{"compound": "amorphous InGaZnO4", "system": "O atom (bonded to 2 In and 1 Ga; 2.83 Å from the defect) at an O vacancy holding two H (charge 0; as two H on metals; the missing O was bonded to 1 In, 1 Ga and 1 Zn; nearest metals Ga at 1.8 Å, Zn at 2.2 Å, In at 2.3 Å, Zn at 2.8 Å and Ga at 3.6 Å)", "method": "LAK on r2SCAN geometries", "remark": "such values missed their lab check; a learned potential made the glass; includes a lasting rearrangement of the glass", "¹⁷O quadrupolar coupling constant C_Q [MHz]": 4.41}